- clean Si(001)-(2×1) surface, band of the symmetric stretch of H bonded to Ge and Si (one mode per cell) at the reacting site after the step Ge2H6(g) → Ge2H5* + H* (at neighbouring atoms of two dimers in one row (bare Si and bare Si)), slab model with a cell area of 2.4 nm²: r2SCAN+rVV10 (remark: not checked against measurements; this method's intensities are noisy on Si and Ge, and weak ones by twofold or more; the product may have lower forms) infrared intensity (per cell, field normal to the surface) 0.0 km/mol
- amorphous SiO2 surface model (OH coverage = 4.1 nm⁻²), band of the antisymmetric C-H stretch of CH3 bonded to N (the higher in wavenumber of 2 such; one mode per cell) at the reacting site before the step O-H* + O-SiMe2(NMe2)* → (O)2SiMe2* + HNMe2 (earlier: SiMe2(NMe2)2 binds at O-H and loses NMe2 as HNMe2), slab model with a cell area of 1.5 nm²: r2SCAN+rVV10 (remark: not checked against measurements; one small patch, and a learned potential made the glass) infrared intensity (per cell, field normal to the surface) 1.4 km/mol
- β-Si3N4(0001) with surface densities of 6.0 nm⁻² for NH2 and 6.0 nm⁻² for NH, band of the wag of NH2 bonded to Hf and Si (one mode per cell) at the reacting site after the step N-H* + Hf(NEtMe)4 → N-Hf(NEtMe)3* + HNEtMe, slab model with a cell area of 1.5 nm²: GGA-PBEsol (remark: not checked against measurements; the product may have lower forms) infrared intensity (per cell, field normal to the surface) 15 km/mol